Simulation summary

compound, symmetry, method, frequency of the lowest Γ-point optical mode (negative values denote imaginary frequencies) [cm-1]
Ag2InS2Se, Cc, PET-OMAD-S (machine-learned potential), 27.01